## ordered In0.5Ga0.5Te (C2/c)
r2SCAN+rVV10 results
incompressibility: 24 GPa

## CuAl3 (P4/mmm)
r2SCAN results
incompressibility: 107 GPa

## PaCr4C4 (I4/m)
r2SCAN results
incompressibility: 199 GPa

## Zr2Co2Ga3Al7 (I4mm)
r2SCAN results
incompressibility: 117 GPa